* extra Rh atom in amorphous SiOₓ with x = 1.75, net charge +1, Fermi energy at midgap, cell average over ground-state sites: r2SCAN meta-GGA (remark: not checked against measurements; the glass is a bond-switching model) insertion energy relative to bulk Rh 2.62 eV, solution energy relative to a free rhodium atom -2.79 eV
* added Co atom in a-Ta<sub>3</sub>N<sub>5</sub>, net charge +2, Fermi energy at midgap, cell average over ground-state sites: PBEsol on r²SCAN geometries (remark: not checked against measurements; a learned potential made the glass; the glass settled further in some cells; this method may prefer other sites) insertion energy relative to bulk Co -0.46 eV, solution energy relative to a free cobalt atom -6.28 eV
* tetragonal dimolybdenum nitride (space group #141), Ge<sub>i</sub>: r2SCAN meta-GGA (remark: not checked against measurements; the host's order may not be its lowest; the perfect host can distort, which makes this less sure; the ideal crystal is unstable in this method; a lower, disordered structure isn't counted) heat of solution of Ge from bulk germanium 4.02 eV
* hexagonal niobium nitride (space group #187), Ta<sub>Nb</sub>, chemical potentials bounded by the elemental phases or spontaneous vacancy formation, competing compounds not considered: optB86b-vdW on r²SCAN geometries (remark: not checked against measurements) Ta impurity formation energy in the Nb-rich limit, referenced to bulk Ta -0.02 eV, Ta impurity formation energy in the N-rich limit, referenced to bulk Ta -2.69 eV
* Ta4N3 (space group I4/mmm), Fe on N's site, vacancy-ordered rock-salt structure, the lowest of the inequivalent sites: optB86b-vdW on r²SCAN geometries (remark: not checked against measurements) solution energy of Fe relative to bulk Fe and N<sub>2</sub> 5.60 eV
* hexagonal tantalum diboride (space group #191), Na<sub>Ta</sub>: optB86b-vdW on r²SCAN geometries (remark: not checked against measurements) Na impurity formation energy, referenced to bulk Na and bulk Ta 0.96 eV
* hexagonal Ta<sub>5</sub>N<sub>6</sub> (space group #193), Ge<sub>Ta</sub>, most favorable crystallographically distinct site: r2SCAN meta-GGA (remark: not checked against measurements; the ideal crystal is unstable in this method) Ge impurity formation energy, referenced to bulk Ge and bulk Ta 3.78 eV
* IrSi (space group Pnma), interstitial Cl, most stable site, Cl next to 1 Si and 3 Ir, host Si displaced off the lattice sites, Cl taken from Cl2 gas: r2SCAN meta-GGA (remark: not checked against measurements; the small cell strains the interstitial, raising its energy) solution energy without ZPE correction 4.76 eV, solution energy E<sub>sol</sub> including zero-point energy 4.81 eV
* NbSi2 (space group P6222), Ta on Nb's site, rich limits set by the pure elements or spontaneous vacancies, ignoring other compounds: RPBE on r²SCAN geometries (remark: not checked against measurements) Ta impurity formation energy in the Nb-rich limit, referenced to bulk Ta 0.23 eV, Ta impurity formation energy in the Si-rich limit, referenced to bulk Ta -1.35 eV
* cubic ruthenium monosilicide (space group #221), Os<sub>Ru</sub>: PBEsol on r²SCAN geometries (remark: not checked against measurements) Os impurity formation energy, referenced to bulk Os and bulk Ru 0.62 eV
* TaN (space group P-6m2), Zn on Ta's site, rich limits set by the pure elements or spontaneous vacancies, ignoring other compounds: optB86b-vdW on r²SCAN geometries (remark: not checked against measurements) Zn impurity formation energy in the Ta-rich limit, referenced to bulk Zn 4.07 eV, Zn impurity formation energy in the N-rich limit, referenced to bulk Zn 1.41 eV
* added Ti atom in a-HfO<sub>2</sub>, net charge +4, Fermi energy at midgap, cell average over ground-state sites: PBEsol on r²SCAN geometries (remark: not checked against measurements; a learned potential made the glass; this method may prefer other sites) insertion energy relative to bulk Ti -3.16 eV, solution energy relative to a free titanium atom -8.98 eV